DFT results

Q: What does PBE+D3(BJ) give for a sheet of InGaS2 (R3m) (1 layer)?
A: The calculated minimum direct energy gap is 2.105 eV.

Task: estimate the r2SCAN+D3(BJ) result for a 2D sheet of monoclinic InSe (C2/m, No. 12) (1 layer).
Answer: calculated minimum direct energy gap 2.414 eV
When bulk InSe (hexagonal layered) is measured, the smallest direct gap is 1.4 eV.

Q: What does r²SCAN give for Bi2LaFeO6 (R3) (remark: doubtful: it includes the strain energy of another functional's geometry)?
A: The E_form is -1.93 eV per atom.

Task: estimate the PBEsol result for wolframite-type NbScO4 (P2/c, No. 13).
Answer: V/N 11.5 Å³/atom

Task: estimate the PBEsol result for the (11-20) surface of InAuNiSn (P3m1) (6.2 Å film) (remark: doubtful: the k-mesh, or the interpolation on it, may be too coarse).
Answer: electronic DOS in a window of about ±0.2 eV centered on the Fermi energy 0.533 states/eV per atom

Q: What does LDA give for Fe2P-type Co2P?
A: The net magnetic moment μ is 0.32 Bohr magnetons per atom.

Q: What does PBE give for the (100) surface plane of ordered MgSn0.5Si0.5N2 (I-4, No. 82) (11.8 Å film)?
A: The surface energy γ is 2.77 J/m2.

Task: estimate the PBE result for a slab model of the (0001) surface of Pd2Rh (about 14 Å thick ({111} on the underlying cubic axes), with Cu for the outermost Pd).
Answer: electronic DOS in a window of about ±0.2 eV centered on the Fermi energy 1.536 states/eV per atom, spin polarization ratio near the Fermi energy -13.43 % and maximum site-projected spin moment 0.471 Bohr magnetons

Task: estimate the r2SCAN+D3(BJ) result for a Ge_As center (site 1 of 2) in ordered In0.5Al0.5As0.25Sb0.75 (Pm, No. 6) (1 in 4).
Answer: energy of substitution 1.35 eV

Task: estimate the PBE0 result for ordered YSc0.5Al0.5N2 (P2/m, No. 10).
Answer: calculated largest E_g near the Fermi energy 2.003 eV and calculated energy separation between the highest filled and lowest empty states 2.003 eV

Q: What does PBEsol give for the (11-20) surface of MgZnSe2 (P3m1) (8.3 Å film)?
A: The electron affinity (EA) is 3.77 eV.

Q: What does optB88-vdW give for the (010) surface plane of SnIn (C2/m, No. 12) (6.6 Å film)?
A: The E_vac − E_F is 4.17 eV.

Task: estimate the WC result for the (110) surface plane of IrNbTa2 (Fm-3m, No. 225) (9.0 Å film).
Answer: electronic DOS in a window of about ±0.2 eV centered on the Fermi energy 0.796 states/eV per atom

Task: estimate the PBEsol result for CdHgZnSe3 (Imm2).
Answer: a 4.188 Å, b 4.193 Å and lattice parameter c 18.04 Å

Task: estimate the PBE result for a neutral Va_C center in NbTaCN (R3m, No. 160) (28-atom cell).
Answer: electronic DOS in a window of about ±0.4 eV centered on the Fermi energy 0.356 states/eV per atom

Q: What does PBEsol give for a slab model of the (001) surface of Pt2Mo (about 12 Å thick, with Ag for the outermost Pt)?
A: The electronic DOS in a window of about ±0.2 eV centered on the Fermi energy is 0.753 states/eV per atom.

Q: What does LDA give for a 2D sheet of WSeS?
A: The calculated band-gap energy is 1.78 eV.

Q: What does RPBE give for a neutral F_i center in Si2CGe (R3m, No. 160) (28-atom cell, from the pure elements) (remark: doubtful: it includes the strain energy of another functional's geometry)?
A: The formation energy E_f is -3.42 eV.

Task: estimate the PBEsol result for ordered Hf0.75Zr0.25NbN2 (P-6m2, No. 187).
Answer: electronic DOS in a window of about ±0.4 eV centered on the Fermi energy 0.359 states/eV per atom

Q: What does LDA give for a Bi_Mo center (site 1 of 4) in ordered MoS0.25Se0.25Te1.5 (Pm, No. 6) (1 in 8) (remark: doubtful)?
A: The total spin magnetic moment of the cell is 0.091 Bohr magnetons and the maximum site-projected spin moment is 0.040 Bohr magnetons.

Task: estimate the LDA result for the (001) surface plane of γ-CuTi (17.8 Å film) (remark: doubtful: it includes the strain energy of another functional's geometry).
Answer: surface energy γ 2.84 J/m2

Task: estimate the PBEsol result for Al2CuAu (P2_1/m, No. 11).
Answer: lowest zone-centre optic mode frequency (negative when imaginary) 65.50 cm-1

Q: What does PBE+D3(BJ) give for a 2D sheet of BiSbTe3 (Cm, No. 8) (1 layer)?
A: The electron effective mass is 0.10 mₑ.

Q: What does PBE give for In substituting for Ni in NiZrF6 (Fm-3m) (1 in 4)?
A: The total spin magnetic moment of the cell is 5.057 Bohr magnetons and the maximum site-projected spin moment is 1.481 Bohr magnetons.

Task: estimate the PBEsol result for the (110) surface plane of ZnLi (Pm-3m, No. 221) (8.6 Å film).
Answer: ⟨d_NN⟩ 2.612 Å, separation of the film's two opposite outermost atomic planes 7.663 Å and separation of the closest pair of atoms 2.556 Å

Q: What does PBE give for the (11-20) surface plane of 2H-GaCuO2 (4.5 Å film)?
A: The surface energy γ is 0.93 J/m2.

Q: What does mBJ give for ordered MgSi0.5Ge0.5O3 (Cm, No. 8)?
A: The calculated band-gap energy is 4.94 eV.

Q: What does PBE give for the (11-20) surface plane of w-AlN (9.4 Å film)?
A: The electron affinity (EA) is 2.87 eV.
Experiment gives AlN (P63mc) an electron affinity of 1.9 eV.

Q: What does GFN1-xTB (tight binding) give for Al3Ga2InP3As3 (Cm, No. 8)?
A: The longitudinal sound speed in the polycrystalline material is 5.010 km/s, the S-wave velocity of the polycrystalline material is 2.674 km/s and the Debye temperature Θ_D from the average sound velocity is 314.7 K.

Q: What does PBE give for a neutral W vacancy (site 3 of 3) in W3MoN4 (P3m1) (32-atom cell)?
A: The electronic DOS in a window of about ±0.4 eV centered on the Fermi energy is 0.605 states/eV per atom.

Task: estimate the PBE result for a slab model of the (010) surface of NiFeB (about 8 Å thick ({100} on the underlying tetragonal axes), with Mn for the outermost Fe).
Answer: E_vac − E_F 3.22 eV

Q: What does MACE-MPA-0 (machine-learned potential) give for ErCsSe3S (Aem2, No. 39) (remark: not the ground state)?
A: The V/N is 28.8 Å³/atom.